| Formula | Symmetry | System | Method | Remark | Result |
|---|---|---|---|---|---|
| H-Si(110) with one Si-H bond on each topmost Si atom | - | recoil ejection of SiH from the surface, single 10.53 eV recoil event, entire SiH fragment knocked perpendicularly away from the surface, initially held by 3 Si–Si bonds with its Si atom 1.22 Å lower than the highest atom, lateral cell area 1.25 nm², 0 K | r²SCAN molecular dynamics | - | sum of the sphere-projected local magnetic moments on the SiH at 76.14 fs 0.20 μ_B; sum of the sphere-projected local magnetic moments on the SiH at 98.74 fs 0.23 μ_B |
| gas-phase reaction [BMe2(OEt)]2 → 2 BMe2(OEt) | - | - | CCSD(T)//PBE0-D3(BJ) | not checked against measurements | enthalpy of dissociation at 298 K 31.7 kJ/mol |
| rutile SnO2 | P42/mnm | Sc on Sn's site, charge -1, no free-carrier scattering, 1e20 defects/cm³, averaged over directions | HSE06 (partly with r²SCAN force constants) + T-matrix and Boltzmann transport | the same calculation in r2SCAN missed its lab check on dopants that give free carriers | lattice thermal conductivity κL at 300 K in the mass-only approximation for defect scattering 42.5 W/(m·K) |
| Al2O3/SiO2 on Si(001) | - | Si atom (bonded to 4 O at 1.60 to 1.66 Å; 2.4 Å into the amorphous SiO2 from the SiO2/Al2O3 interface nearest the channel's upper face) in a stack | r²SCAN ΔSCF on HSE06 geometries | atoms' shifts narrowly missed their lab check; one small model of the interface; the frozen core made Si's shifts 12% too large in test molecules; includes this model's interface dipole | silicon 2p binding energy minus its average over the interior of the Si layer 3.68 eV |
| Si-terminated tetragonal MoSi2(112) surface with one Si atom at 2.5 Å depth replaced by Zn | - | - | rev-vdW-DF2 | - | Zn height above the topmost atoms of the clean surface -2.48 Å; Zn offset from the lattice site 0.03 Å; Zn–Si nearest-neighbour distance 2.41 Å; Zn–Mo nearest-neighbour distance 2.61 Å; q_Bader(Zn) 0.04 e; Δr_max (host atoms) 0.18 Å |
| hydrogen-passivated (2×1) reconstruction of the silicon (001) surface, outside the reaction site | - | reaction CH3* + H* → CH4(g) (recombinative desorption) at neighbouring atoms of two dimers in one row (Si-CH3 and Ge-H), 2.36 nm² surface cell | transition-state theory on HSE06-D3(BJ)//r²SCAN+rVV10 with a CCSD(T) cluster correction | r2SCAN+rVV10 missed its lab check on barriers; a state with two lone dangling bonds may have a lower, spin-polarized form | log k (base 10, s⁻¹), 400 °C -9.3; log k (base 10, s⁻¹), 600 °C -4.1; log k (base 10, s⁻¹), 800 °C -0.9; log k (base 10, s⁻¹), 1000 °C 1.4 |
| 4H-CSi | - | point defect Nb_C, 4H, C(k) site, charge state +2, 1 unpaired electron, off-center Nb, free-carrier scattering neglected, defect concentration 1×10²⁰ cm⁻³, directionally averaged | HSE06 (partly with r²SCAN force constants) + T-matrix and Boltzmann transport | the same calculation in r2SCAN missed its lab check on dopants that give free carriers; the defect's scattering is probably a little low; leaves out scattering by the defect's spin or reorientation; from a small supercell, whose images affect the defect strongly | lattice contribution to thermal conductivity at 300 K including boundary scattering with Lb = 20 nm 20.5 W/(m·K); lattice contribution to thermal conductivity at 300 K including boundary scattering with Lb = 100 nm 36.5 W/(m·K); lattice contribution to thermal conductivity at 300 K including boundary scattering with Lb = 1000 nm 58.8 W/(m·K) |
| (0001)-oriented wurtzite AlN between short-circuited oxygen-terminated RuO2(100) electrodes | - | thickness: 8 cation planes, electrodes: RuO2 (rutile) strained to the film, domain state: single | HSE06 band edges on the r²SCAN+rVV10 line-up | this method missed its lab check; an electrode reconstructed; an interface reacted | n-type Schottky barrier with polarisation pointing away from the interface 3.86 eV; electron SBH at the interface on the head side of the polarization vector 2.39 eV; hole Schottky barrier height with polarization pointing away from the interface 1.78 eV; hole Schottky barrier height with polarization pointing toward the interface 3.24 eV |
| Br atom loss from gaseous CF2ClBr to form CF2Cl | - | - | CCSD(T)//ωB97X-D3(BJ) | not checked against measurements | energy required to break the bond at T = 0 K 2.74 eV |
| asymmetric 48.6° grain boundary (2 -5 0)/(-14 -1 8) (Σ87) in bcc Mo | - | - | r2SCAN | - | distance from the center of the largest interstitial hole to the nearest nucleus 2.31 Å |
| a-HfO2 slab with 6.7 surface OH per nm² | - | reaction O-H* + HfCp2Cl2 → O-Hf(C5H5)2Cl* + HCl (HfCp2Cl2 = dichlorobis(cyclopentadienyl)hafnium) at a full inhibitor layer of (dimethylamino)trimethylsilane (bound by SiMe3(NMe2) + H* → SiC3H9* + C2H7N; 2.5 per nm²), 1.19 nm² supercell | r²SCAN+rVV10 | one patch of a glass that a learned potential made | QTAIM charge of the reacting O atom at the transition state -1.25 e; QTAIM charge of the reacting H atom at the transition state 0.57 e; QTAIM charge of the reacting Hf atom at the transition state 2.26 e; QTAIM charge of the reacting Cl atom at the transition state -0.69 e |
| IrI3* → IrI2* + I* on Ir(111) | - | - | harmonic transition-state theory on r²SCAN+rVV10//rev-vdW-DF2 | the same calculation in rev-vdW-DF2 missed its lab check on barriers | base-10 logarithm of the forward reaction rate constant in s⁻¹ at 200 °C 10.6; base-10 logarithm of the forward reaction rate constant in s⁻¹ at 300 °C 10.9; base-10 logarithm of the forward reaction rate constant in s⁻¹ at 400 °C 11.1; log10 of the backward rate constant in site⁻¹ s⁻¹ at 300 °C and unit coverages 9.5 |